Crystal  Symmetry  Functional  Result
monoclinic C2Cr3Mo2  C2/m  r2SCAN  density of states at the Fermi level 0.60 per eV per atom
Sc4C  P-3m1  r2SCAN  average Bader volume of Sc 21.0 Å^3; average Bader volume of C 18.2 Å^3
orthorhombic AlMo6W5  Immm  r2SCAN  interband contribution to ε_2 at 3 eV 24; interband contribution to ε_2 at 5 eV 20
monoclinic Cr3NaO8  C2/m  r2SCAN + spin-orbit coupling  magnetic anisotropy constant K 0.046 MJ/m³; anisotropy energy E_ani 0.045 meV per magnetic atom